[mTASK] TiSnS4 [#164]: computed widest gap near the Fermi level = 1.042 eV, computed gap between filled and empty levels = 1.042 eV